{"compound": "hydrogen interstitial (H_i) in amorphous In-Mg oxide with In:Mg = 5:1", "method": "HSE", "remark": "a learned potential made the glass; not checked against measurements; leaves out levels buried in the valence band; some of its traps are shallow in r2SCAN, and may ionise in a larger cell", "site-to-site scatter (1σ) of the occupied KS defect level, charge state -1, hydroxyl and two trapped electrons [eV]": 0.40}
{"compound": "interstitial H in amorphous SnO2", "method": "HSE", "remark": "a learned potential made the glass; not checked against measurements; leaves out levels buried in the valence band; some of its traps are shallow in r2SCAN, and may ionise in a larger cell", "site-to-site scatter (1σ) of the occupied KS defect level, charge state -1, hydroxyl and two trapped electrons [eV]": 0.50}
{"compound": "an O vacancy holding one H in amorphous In-La oxide (In:La = 5:1)", "method": "HSE", "remark": "a learned potential made the glass; not checked against measurements; leaves out levels buried in the valence band; some of its traps are shallow in r2SCAN, and may ionise in a larger cell", "site-to-site standard deviation of the filled Kohn-Sham defect level, q = -1 [eV]": 0.51}
{"compound": "H_O (one H on an O site) in amorphous Ga-Sn-Zn oxide with Ga:Sn:Zn = 1:2:4", "method": "DD-PBE0", "remark": "a learned potential made the glass; not checked against measurements; leaves out levels buried in the valence band; some of its traps are shallow in r2SCAN, and may ionise in a larger cell", "site-to-site standard deviation of the filled Kohn-Sham defect level, q = -1 [eV]": 0.31}